Calculated properties

Calculations on a loss peak (mostly the O-H stretch of hydrogen-bonded OH bonded to Si; the higher in wavenumber of 2 such) in the infrared difference spectrum (after less before, reacting groups only, field normal to the surface, 20 cm-1 line width) of the step Hf-O-H* + TiCl4 → Hf-O-TiCl3* + HCl (earlier: HfCl4 binds at O-H and loses Cl as HCl, then H2O replaces the grafted group's Cl with OH, releasing HCl (three times)) on α-cristobalite SiO2(101) with 4.9 single silanols per nm² (1.6 nm² cell) with r2SCAN+rVV10 (remark: not checked against measurements; the product may have lower forms) yield a magnitude of the negative IR difference peak per cell, as the intensity of one line of equal height of 380 km/mol.
Calculations on a loss peak (mostly the O-H stretch of OH bonded to two Hf) in the infrared difference spectrum (after less before, reacting groups only, field normal to the surface, 20 cm-1 line width) of the step O-H* + MoO2Cl2 → O-MoO2Cl* + HCl on OH-terminated amorphous HfO2 (6.7 OH nm⁻²) (computational cell 1.2 nm² in area) with r2SCAN+rVV10 (remark: not checked against measurements; one small patch, and a learned potential made the glass; the product may have lower forms) yield a magnitude of the negative IR difference peak per cell, as the intensity of one line of equal height of 48 km/mol.